Computed values

crystal  space group  system  theory  integrated spin density summed over all Ge sites [electrons]  integrated spin density summed over all O sites [electrons]  integrated spin density summed over all Sb sites [electrons]
rutile GeO2  P42/mnm  Sb on Ge's site next to a vacancy of Ge, charge -2, spin 1/2, about C1 symmetry  DD-PBE0 on HSE06 geometries  -0.02  1.02  0.00